## cubic ordered TiRhAs₀.₂₅P₀.₇₅ in P-43m
PBEsol results
signed birefringence (nε − nω): 0.000

## cubic B₄As₃P in P-43m
PBEsol results
signed birefringence (nε − nω): 0.000